Calculated properties

At the HSE06 hybrid DFT level, a Hf–Hf defect pair (Hf_Y–Hf_Y) in bixbyite yttrium(III) oxide (charge -1, spin 1/2, on the Y site with 6 O at a mean 2.28 Å and the Y site with 6 O at a mean 2.28 Å, about C1 symmetry, nucleus: Y with 6 O at 2.22 to 2.40 Å, 3.8 Å from the atom with the most spin) (remark: hardly checked against measurements for such a metal; the orbital term is left out, and may be large; the isotropic part lacks core polarization) shows an A_iso(⁸⁹Y) of -26.8 MHz and a ⁸⁹Y uniaxial hyperfine constant (A∥ − a_iso)/2 of -3.05 MHz.